{"compound": "amorphous InGaZnO4 of low density (5.53 g/cm³)", "system": "O atom (bonded to 3 In and 1 Ga; 3.63 Å from the defect) at an O vacancy (charge +2; the missing O was bonded to 3 In and 1 Ga; nearest metals Ga at 2.1 Å, In at 2.3 Å, In at 2.6 Å, In at 2.6 Å and Ga at 3.3 Å)", "method": "r²SCAN", "remark": "such values missed their lab check; a learned potential made the glass; includes a lasting rearrangement of the glass", "¹⁷O quadrupole coupling C_Q (eQV_zz/h) [MHz]": 1.60, "quadrupolar asymmetry parameter ηQ": 0.70}
{"compound": "amorphous SiO2 with 4.1 OH per nm²", "system": "gain peak (mostly the O-H stretch of hydrogen-bonded OH bonded to Si; the higher in wavenumber of 2 such) in the infrared difference spectrum (after less before, reacting groups only, field normal to the surface, 20 cm-1 line width) of the step O-H* + SiMe3(NMe2) → O-SiMe2(NMe2)* + CH4, 1.5 nm² cell", "method": "r²SCAN+rVV10", "remark": "such values missed their lab check in r2SCAN+rVV10; one small patch, and a learned potential made the glass; noisy force constants; the product may have lower forms", "harmonic vibrational frequency [1/cm]": 3421}
{"compound": "a free-standing (110) film of 3 cation layers cut from cubic (Fm-3m) HfO2", "system": "bare, held to its symmetry", "method": "one-shot HSE06 on r²SCAN+rVV10 orbitals and geometries", "remark": "this method missed its lab check; keeps its phase only while its symmetry is held; the k-mesh can miss a band edge", "ionisation energy I from bulk Ev (mean of top and bottom faces) [eV]": 6.30}
{"compound": "CH2CHC(O)CHCCHC* → CHCHC(O)CHCCHC* + H* on Ru(0001)", "method": "harmonic transition-state theory on rev-vdW-DF2", "remark": "this method missed its lab check on barriers", "log10 of the forward rate coefficient in s⁻¹ at 200 °C": 10.2, "log10 of the forward rate coefficient in s⁻¹ at 300 °C": 10.7, "log10 of the forward rate coefficient in s⁻¹ at 400 °C": 11.1, "common logarithm of the rate constant of the back reaction in s⁻¹ per site, at 300 °C and unit coverages": 7.4}